A surface Zr atom (bonded to 8 O; 1.9 Å below the adsorbate-free surface's top heavy atom) beside intact adsorbed BF3 on (-111)-oriented monoclinic ZrO2 after surface hydroxylation (4.5 × 10¹⁴ OH/cm² in bridging sites) (adsorbed at a surface density of 0.75 × 10¹⁴ per cm²) was studied in PBEsol ΔSCF on r2SCAN+rVV10 geometries (remark: its lab check passed, but had no case like this; its calibration, in a metal, may not carry over; a bond of the surface opens; less sure for a transition metal in a compound), where its EB(Zr 3d5/2) (adsorbate-free surface E_vac = 0, calibrated to one experimental line) equals 186.03 eV.
Within r2SCAN ΔSCF on r2SCAN+rVV10 geometries, a Zr atom (bonded to 3 N and 5 C, and to N of the surface) of intact adsorbed ZrCp(NMe2)3 on bare cubic TaN(100), distorted (coverage 0.65 per nm²) (remark: its lab check passed, but had no case like this; the thin slab distorts; the surface is metastable, as it has a lower form; the slab is probably too thin, so it may be 0.4 eV off; its calibration, in a metal, may not carry over; less sure for a transition metal in a compound) is found to have an EB(Zr 3d5/2) (EF = 0, calibrated to one experimental line) of 180.54 eV.